GaNiTa, slab cut parallel to the (110) plane, approx. thickness 12 Å, In instead of the outermost Ga | PBEsol | DOS within ~0.2 eV of E_F 0.627 states/eV per atom